interstitial O near the interface of amorphous HfO2 on amorphous In2O3, 3.0 Å into the amorphous HfO2 from interface 2, bonded to 3 Hf + 1 O at charge 0, bonded to 3 Hf at charge -2 by HISS (remark: one site in one model; the same calculation in HSE06 missed its lab check) → thermodynamic charge-state transition energy (0/-2) measured from the valence band top of amorphous In$_{2}$O$_{3}$ 2.22 eV